1. orthorhombic NbW2Si6 (C222), +3% uniaxial strain along [100], other dimensions held: PET-OMAD-S (machine-learned potential) energy relative to the unstrained cell 12.90 meV/atom, uniaxial stress, positive in tension 9.701 GPa